{"formula": "gaseous AlCl2(NSi2H6)", "case": "name: dichloro(disilylamido)aluminium", "xc": "ωB97M-V//ωB97X-D3(BJ)", "vertical IE [eV]": 10.12}
{"formula": "gaseous LaBr", "case": "name: lanthanum monobromide", "xc": "B2GP-PLYP-D3(BJ)//ωB97X-D3(BJ)", "remark": "a ground state's spin is unsure; not a one-electron transition, so may not be a spectrum's first strong band", "vertical IE [eV]": 5.70}
{"formula": "gaseous NbO(OH)", "case": "name: hydroxooxoniobium", "xc": "B2GP-PLYP-D3(BJ)//ωB97X-D3(BJ)", "remark": "not checked against measurements", "vertical IE [eV]": 7.32, "adiabatic ionization energy [eV]": 7.21, "vertical electron affinity (VEA) [eV]": 0.83}
{"formula": "gaseous Hf(NCO)", "case": "name: (isocyanato)hafnium", "xc": "PBE0-D3(BJ)//ωB97X-D3(BJ)", "remark": "not checked against measurements", "vertical IE [eV]": 6.89, "adiabatic ionization energy [eV]": 6.65, "vertical electron affinity (VEA) [eV]": 0.59, "EA (adiabatic) [eV]": 0.61, "anion vertical detachment energy [eV]": 0.83}
{"formula": "gaseous AuMe(PH3)", "case": "name: methyl(phosphine)gold", "xc": "r²SCAN-D4//ωB97X-D3(BJ)", "remark": "not checked against measurements", "vertical IE [eV]": 8.70, "adiabatic ionization energy [eV]": 8.36}
{"formula": "gaseous TiF2(NH3)", "case": "name: amminedifluorotitanium", "xc": "B2GP-PLYP-D3(BJ)//ωB97X-D3(BJ)", "remark": "not checked against measurements", "vertical IE [eV]": 6.67, "adiabatic ionization energy [eV]": 6.43, "vertical electron affinity (VEA) [eV]": 0.20, "EA (adiabatic) [eV]": 0.28, "anion vertical detachment energy [eV]": 0.30}
{"formula": "gaseous B(SH)", "case": "name: (sulfanyl)boron", "xc": "ωB97M-V//ωB97X-D3(BJ)", "remark": "not checked against measurements", "vertical IE [eV]": 9.30, "adiabatic ionization energy [eV]": 9.15, "vertical electron affinity (VEA) [eV]": 0.08, "EA (adiabatic) [eV]": 0.38, "anion vertical detachment energy [eV]": 0.50}
{"formula": "gaseous Ru(Me-amd)(CO)2", "case": "name: dicarbonyl(N,N'-dimethylacetamidinato)ruthenium", "xc": "B2GP-PLYP-D3(BJ)//ωB97X-D3(BJ)", "remark": "not checked against measurements", "vertical IE [eV]": 7.53, "vertical electron affinity (VEA) [eV]": 1.93, "EA (adiabatic) [eV]": 2.15, "anion vertical detachment energy [eV]": 2.31}